Relaxed structures from a DFT study of the reaction O-Hf(C5H5)(NMe2)2* + N2H4 → O-Hf(C5H5)(NMe2)(NHNH2)* + HNMe2 (co-reactant's ligand exchange; following O-H* + HfCp(NMe2)3 → O-Hf(C5H5)(NMe2)2* + HNMe2; the grafted Hf is bonded to one O of the surface) on α-cristobalite SiO2(101) with 4.9 single silanols per nm²

They can include metastable forms and reference structures, such as a clean host or a free molecule. Learned potentials proposed many of the starting structures, and made any amorphous part.

A slab (C7H29HfN3O64Si32), relaxed in r2SCAN+rVV10 with the first 40 atoms held:
136
Lattice="12.8567 0 0 -2.0524 12.6918 0 0 0 27.5" pbc="T T F"
H 7.08 2.814 6
H 3.353 5.987 6
H -0.375 9.16 6
H 8.755 12.333 6
H 1.73 0.184 6.474
H 10.859 3.357 6.474
H 7.132 6.53 6.474
H 3.405 9.703 6.474
O 5.86 1.102 7.332
O 2.133 4.275 7.332
O 11.262 7.448 7.332
O 7.535 10.621 7.332
Si 6.589 2.542 7.355
Si 2.862 5.715 7.355
Si -0.866 8.888 7.355
Si 8.264 12.061 7.355
Si 2.254 0.294 7.843
O 9.266 0.518 7.774
Si 11.383 3.467 7.843
O 5.539 3.691 7.774
Si 7.656 6.64 7.843
O 1.812 6.864 7.774
Si 3.929 9.813 7.843
O 10.942 10.037 7.774
O 0 2.816 7.898
O 9.129 5.989 7.898
O 5.402 9.162 7.898
O 1.675 12.335 7.898
Si 5.232 0.017 8.345
O 2.383 1.84 8.29
Si 1.505 3.19 8.345
O 11.512 5.013 8.29
Si 10.634 6.363 8.345
O 7.785 8.186 8.29
Si 6.907 9.536 8.345
O 4.058 11.358 8.29
O 7.806 2.577 8.414
O 4.078 5.75 8.414
O 0.351 8.923 8.414
O 9.48 12.096 8.414
Si 9.11 1.722 8.85
Si 10.772 11.238 8.845
O 10.408 2.681 8.862
Si 5.376 4.889 8.855
O 6.678 5.847 8.865
Si 1.65 8.065 8.855
O 2.955 9.017 8.865
O -0.775 12.185 8.867
O 5.266 0.654 9.831
O 1.533 3.843 9.815
O 10.68 7.011 9.821
O 6.911 10.152 9.837
O 10.491 10.663 10.326
O 8.967 1.151 10.352
O 5.185 4.299 10.35
O 1.46 7.496 10.358
O 0.154 2.129 11.242
O 9.2 5.348 11.199
O 1.797 11.642 11.198
Si 4.625 0.371 11.288
Si 0.901 3.566 11.266
Si 10.002 6.752 11.253
O 5.501 8.523 11.347
Si 6.287 9.942 11.308
O -0.142 4.749 11.623
O 8.988 7.955 11.599
O 3.591 1.559 11.66
O 5.298 11.162 11.659
Si 11.065 10.826 11.826
Si 9.454 1.389 11.879
Si 5.673 4.488 11.884
Si 1.929 7.698 11.896
O -0.327 10.162 11.885
O 7.16 3.901 12.107
O 3.398 7.078 12.143
O 10.921 0.772 12.158
O 9.578 2.961 12.236
O -1.64 12.377 12.247
Si 8.699 4.308 12.342
O 5.77 6.056 12.259
O 2.033 9.252 12.313
Si 1.171 10.628 12.299
O 5.776 0.379 12.423
Si 12.483 1.091 12.379
O 2.08 3.608 12.365
O 11.153 6.739 12.394
Si 4.945 7.433 12.412
O 7.484 9.96 12.398
O 8.383 0.656 12.826
Si 3.362 2.705 12.782
Si -0.377 5.884 12.751
O 0.88 6.899 12.844
Si 8.779 9.07 12.755
O 10.076 10.038 12.846
Si 5.101 12.298 12.81
O 4.659 3.678 12.853
O 1.189 11.352 13.722
O -0.094 1.752 13.846
O 8.906 5.015 13.803
O 5.11 8.011 13.931
H 0.845 1.802 14.095
O 2.911 2.084 14.206
H 9.807 4.97 14.15
O -0.706 5.177 14.185
H 6.013 8.231 14.198
O 8.451 8.336 14.172
H -0.367 4.284 14.313
H 8.711 7.411 14.251
O 5.04 11.678 14.29
H -0.818 9.201 14.441
H 4.308 11.034 14.518
H 3.305 1.317 14.687
H 3.678 9.137 15.066
N 3.22 10.01 15.316
C -0.522 9.499 15.436
Hf 1.449 11.019 15.649
H 5.755 0.333 15.737
H -1.66 11.39 15.73
H 0.9 7.897 16.026
H 5.076 1.919 16.08
C -0.966 10.658 16.12
N 3.698 0.319 16.253
C 0.387 8.814 16.274
C 5.048 0.862 16.381
N 3.416 10.4 16.69
H 2.841 2.162 16.821
H 4.247 10.975 16.807
H 1.742 0.785 16.892
C 2.773 1.095 17.068
H 3.443 9.617 17.333
H 5.414 0.811 17.418
C -0.335 10.685 17.387
C 0.501 9.548 17.481
H 2.988 0.992 18.142
H -0.464 11.437 18.149
H 1.112 9.286 18.332
